Task: estimate the GGA-PBEsol result for Na$_2$YLiI$_5$Br (P1) (remark: doubtful).
Answer: hole mass (harmonic mean over directions) 0.862 m_e